DFT results

According to LAK ΔSCF on r2SCAN geometries, a Zn atom (neighbours O at 1.87, 1.98, 2.04 and 2.31 Å; nearest metal Zn at 2.77 Å; 2.53 Å from the defect) at interstitial H (charge +1; as a hydroxyl; nearest metals Ga at 2.3 Å, Zn at 2.5 Å, Zn at 2.6 Å, Ga at 2.6 Å and Zn at 2.8 Å) in amorphous InGaZnO4 (cooled at 270 K/ps) (remark: not checked against measurements; a learned potential made the glass; includes a lasting rearrangement of the glass; without the cell's charged background, about 0.2 eV higher per unit of positive charge) has a core-electron binding energy shift ΔCEBE of Zn 2p from the Zn mean in the defect-free film of 0.50 eV.

According to HSE06 ΔSCF on r2SCAN geometries, a Zn atom (with a share of the trapped electrons; neighbours O at 1.95, 1.96 and 2.37 Å; nearest metal Zn at 2.58 Å; 3.72 Å from the defect) at an O vacancy holding one H (charge -1; as H on metal; the missing O was bonded to 2 Ga and 2 Zn; nearest metals Ga at 1.8 Å, Ga at 2.2 Å, Zn at 2.4 Å, Zn at 2.6 Å and Zn at 2.9 Å) in non-crystalline In–Ga–Zn oxide with [In]:[Ga]:[Zn] = 1:3:6 (remark: not checked against measurements; a learned potential made the glass; metals trap two of the electrons, and in HSE06 such forms are almost never as stable as charge +1; without the cell's charged background, about 0.2 eV higher per unit of positive charge) has a core-electron binding energy shift ΔCEBE of Zn 2p from the Zn mean in the defect-free film of 0.05 eV.